[r2SCAN+rVV10] (Zn, W)-codoped t-Hf0.5Zr0.5O2 (P42/nmc) with dopants on 6.25% and 6.25% of cation sites, respectively, fully relaxed Hf14Zr14Zn2W2O64 supercell, one special quasi-random structure (remark: the tetragonal cell is distorted, and is tetragonal only on average; the cell is held, and may deform if free): effective polar-mode frequency = 176 cm^-1